CsH$_2$PO$_4$ (#4) was studied in PBEsol, where its computed band gap equals 5.3 eV.

Within PBE, TbNi4C (P6/mmm) is found to have a lattice constant a of 5.008 Å and a lattice constant c of 6.760 Å.